Computed values

## wurtzite GaN [P63mc], interstitial Li
HSE06 results
nearest-neighbour Li–N distance, charge state +1: 1.94 angstrom

## β-trisilicon tetranitride, Li_{Si}
r2SCAN results
nearest-neighbour Li–N distance, charge state +3: 2.11 angstrom
Li off-site displacement, q = +3: 2.57 angstrom
nearest-neighbour Li–N distance, charge state 0: 1.87 angstrom
Li off-site displacement, q = 0: 0.02 angstrom
nearest-neighbour Li–N distance, charge state -1: 1.86 angstrom
Li off-site displacement, q = -1: 0.04 angstrom